formula  symmetry  system  method  substitution energy [eV]
CuMgO₂  Cmme  Li at the Cu position (Li_Cu), 1 of 8 replaced  DFT-r2SCAN  -2.6